Simulation summary

orthorhombic PdHf2Si2 [Immm, No. 71]; PET-OMat-S (machine-learned potential); energy of formation: -0.85 eV per atom
ScMoC2 [P63/mmc]; DFT (r2SCAN); energy of formation: -0.52 eV per atom
cubic RhCa2 [Fm-3m, No. 225]; mBEEF; energy of formation: -0.20 eV per atom
trigonal ordered ZnS0.75Se0.25 [P3m1, No. 156]; PET-MAD-S 1.6 (machine-learned potential); energy of formation: -0.97 eV per atom
cubic GaCuRhIr [F-43m, No. 216]; DFT (PBEsol); energy of formation: -0.25 eV per atom
rhombohedral WNiF6 [R-3, No. 148]; r2SCAN+rVV10; energy of formation: -2.49 eV per atom
Ru2Pt [P-6m2]; PET-OMat-S (machine-learned potential); energy of formation: 0.04 eV per atom
trigonal Ni9SnMn2 [P-3m1, No. 164]; DFT (PBEsol); energy of formation: -0.11 eV per atom
cubic NiAg [Pm-3m, No. 221]; hybrid DFT (HSE06); energy of formation: 0.42 eV per atom
monoclinic Al2Ga3InN6 [Cm, No. 8]; DFT (PBEsol); energy of formation: -0.73 eV per atom
Bi4Se3O4 [Amm2]; SCAN+rVV10 (remark: doubtful: it includes the strain energy of another functional's geometry); energy of formation: -0.83 eV per atom
rhombohedral Cd2Mg2NaP3 [R-3m, No. 166]; hybrid DFT (HSE06); energy of formation: -0.50 eV per atom